Computed values

Zr<sub>2</sub>CoPd<sub>3</sub>Ge<sub>3</sub> [Amm2] by hybrid DFT (HSE06) → energy of formation -0.6 eV/atom
RuWNiCuAl<sub>4</sub> [Fmm2] by DFT (r2SCAN) → energy of formation -0.4 eV/atom